Formula	Symmetry	System	Theory	Strain perpendicular to the (001) plane [%]
tetragonal rutile SnO2	-	biaxially strained by -2% in the (001) plane	DFT (PBEsol)	1.542
tetragonal ScInN2	P-4m2	biaxially strained by +2% in the (001) plane	DFT (PBEsol)	-3.114
tetragonal Si2GeSn	P-4m2	biaxially strained by -1.5% in the (001) plane	DFT (r2SCAN)	1.128